Rb7Mn2F11 (space group I4/mmm, no. 139) by r2SCAN → heat of formation -2.93 eV/atom
VICl2 (space group P-1) by r²SCAN+U → heat of formation -1.18 eV/atom